With perturbation theory (r²SCAN), we obtain for orthorhombic Cu$_2$GeSe$_4$Sr (Ama2) an electronic relative permittivity ε$_{el}$ provided to AMSET of 8.2.
Calculations on orthorhombic GaKSb$_4$ (Pnma) with perturbation theory (r²SCAN) yield an electronic relative permittivity ε$_{el}$ provided to AMSET of 11.5.